Calculated properties

## Pd₆CuAu₂Zn₃ (space group Cmmm)
LDA results
remark: doubtful: it includes the strain energy of another functional's geometry
energy relative to the composition-weighted average of Pd₂AuZn and Pd₂CuZn in their P4/mmm forms: 15.38 meV per atom